crystal	symmetry	functional	result
rubidium lithium thorium selenide RbLiThSe3	Cmcm	r²SCAN+rVV10	effective hole mass parallel to a 1.4 m0; hole effective mass along b 2.4 m0; hole effective mass along [001] 2.7 m0
C14H18N4O3	P-1	r²SCAN+rVV10	hole effective mass m_h* at 16° from [010] 4.7 m0; hole effective mass along a direction 14° from [101] 17 m0